Calculations on a Si dangling bond (backed by three Si) near the interface of SiO2 on Si(001) under 1.5% biaxial tension (located in Si, interface 2 at a distance of 0.9 Å) with TASK (remark: one site in one model; one charge is only metastable; the same calculation in HSE06 failed its lab check) yield a Fermi energy relative to the Si VBM at which charge states +1 and 0 are equally stable of -0.50 eV.